DFT results

DFT-PBEsol run on B1 lead sulfide, (111) plane strained biaxially by -1% finished: energy difference ΔE with respect to the unstrained lattice = 1.357 meV per atom, direction-averaged in-plane stress σip (positive for tension) = -0.819 GPa
Tersoff (force field) run on cubic GeSi7 (space group P-43m, cubic), uniaxial [111] strain of +2.4%, laterally clamped finished: energy difference ΔE with respect to the unstrained lattice = 6.646 meV per atom, uniaxial stress (tension positive) = 4.299 GPa
r2SCAN+rVV10+SOC run on Ga2AlBP4 (space group P3m1), +1.5% biaxial strain in the (10-10) plane finished: energy difference ΔE with respect to the unstrained lattice = 5.667 meV per atom, direction-averaged in-plane stress σip (positive for tension) = 3.287 GPa
GAM run on trigonal Cd5HgSe4Te2 (space group P3m1, trigonal), [11-20] axis strained uniaxially by +4.5% finished: energy difference ΔE with respect to the unstrained lattice = 6.146 meV per atom, uniaxial stress (tension positive) = 1.413 GPa
DFT-PBEsol run on tetragonal lanthanum oxyselenide (space group I4/mmm, tetragonal), (001) biaxial strain, ε∥ = +1%, ε⊥ = 0 finished: energy difference ΔE with respect to the unstrained lattice = 2.318 meV per atom, direction-averaged in-plane stress σip (positive for tension) = 1.994 GPa
PET-OMat-S (machine-learned potential) run on tetragonal strontium thioaluminate (space group I422, tetragonal), (110) plane strained biaxially by -0.8% finished: energy difference ΔE with respect to the unstrained lattice = 0.858 meV per atom, direction-averaged in-plane stress σip (positive for tension) = -0.724 GPa
rMS-RPBEl run on Ge3Si (space group R3m), +2% biaxial strain in the (0001) plane, other dimensions held finished: energy difference ΔE with respect to the unstrained lattice = 10.09 meV per atom, direction-averaged in-plane stress σip (positive for tension) = 3.566 GPa
r2SCAN+rVV10 run on orthorhombic CaZr2TeO8 (space group Cmmm, orthorhombic), (001) plane strained biaxially by -3% finished: energy difference ΔE with respect to the unstrained lattice = 24.34 meV per atom, direction-averaged in-plane stress σip (positive for tension) = -10.48 GPa